compound	symmetry	case	method	ionization energy [eV]
InSnTe	No. 166	(0001) surface plane	DFT (r2SCAN)	5.0
NaMg₂Si₃O₈(OH)	No. 2	(100) surface plane	DFT (r2SCAN)	7.4